| Crystal | System | Functional | Distance from the Pt atom to its nearest neighbour, Be (charge -4) [Å] |
|---|---|---|---|
| alpha-beryllium oxide | Pt interstitial defect (Pt_{i}) | DD-RSH-CAM | 2.02 |